DFT results

At the r2SCAN-D4/SMD//B3LYP-D4 level, aqueous Si-N scission with HF as the etching species (Si(CH3)(NH2)2-NHSiH3 cluster for SiCN) (plus 3 explicit H2O, etchant conc. 1 M, proceeding associatively) (remark: this method missed its lab check) shows a Gibbs energy of the seventh transition state relative to the separated reactants (Si-N breaks, 25 °C) of -6.5 kJ/mol and a relative free energy of the product complex (PC) at 25 °C, with the sum of the isolated reactants set to zero of -72.7 kJ mol⁻¹.
According to r²SCAN, a free-standing wire, 1.32 nm across and running along [110], of CoSi2 (Fm-3m) (wire stoichiometry Co14Si27, 41 atoms in the 1D unit cell) (remark: this method missed its lab check on elements' work functions; magnetic here, unlike the bulk, perhaps spuriously) has a work function Φ of 4.68 eV.